{"compound": "C15H13Br2MnN3", "space_group": "P-1, No. 2", "method": "r²SCAN+rVV10", "modulus of rigidity [GPa]": 5.1, "Young's modulus [GPa]": 13.5, "lateral contraction ratio ν": 0.33, "density ρ [g/cm³]": 1.99, "bulk modulus B [GPa]": 13.0, "universal anisotropy factor A_U": 1.5}
{"compound": "1:2 ordered perovskite Ba3MgNb2O9", "method": "r2SCAN", "average Bader charge of Ba [e]": 1.59, "average Bader charge of Mg [e]": 1.77, "average Bader charge of Nb [e]": 2.81, "average Bader charge of O [e]": -1.35}